monoclinic ordered Mg0.25Hg0.75O (space group Pm, no. 6)
functional: SevenNet-l3i5 (machine-learned potential)
lowest q = 0 optical phonon frequency ν_opt (minus sign if imaginary): 23.97 cm⁻¹